Calculated properties

compound & symmetry & case & method & result \\
\hline
monoclinic Hf$_{2}$Zr$_{2}$VN$_{5}$ & C2/m, No. 12 & - & HSE06 & net magnetic moment μ 0.16 μ_B/atom \\
rhombohedral ScCu$_{3}$Ag$_{2}$ & R3m, No. 160 & - & MS-PBEl & density of states within about 0.4 eV of the Fermi energy 0.536 states/eV per atom \\
tetragonal RhAu$_{2}$Zn$_{3}$ & P4/mmm, No. 123 & (1 1 0) face, 6.4 Å film & PBEsol & surface energy 1.31 J/m^2 \\
cubic K$_{2}$VBr$_{6}$ & Fm$\bar{3}$m, No. 225 & (1 1 1) face, 11.7 Å film & r2SCAN & surface energy 0.06 J/m^2 \\